We ran hybrid DFT (HSE06) on Sb incorporated on the Y sublattice in C-type yttrium(III) oxide (charge -3, spin 1/2, on the Y site with 6 O at a mean 2.28 Å, about C2 symmetry, nucleus: Y with 6 O at 2.18 to 2.37 Å, 3.29 Å from the atom with the most spin, mean of 2 alike) (remark: this charge is never the stable one; the isotropic part lacks core polarization) and found that its isotropic hyperfine constant a of yttrium-89 is -5.77 MHz and its ⁸⁹Y uniaxial hyperfine constant (A∥ − a_iso)/2 is -0.72 MHz.